compound, space group, functional, result
BaSrRhIn, No. 160, r2SCAN+rVV10, shortest Rh–In distance 2.65 Å; shortest Sr–In distance 3.33 Å; shortest Ba–Rh distance 3.43 Å
Sr3La, No. 194, DFT-r2SCAN, smallest strontium–strontium separation d_min 4.09 Å; shortest Sr–La distance 4.11 Å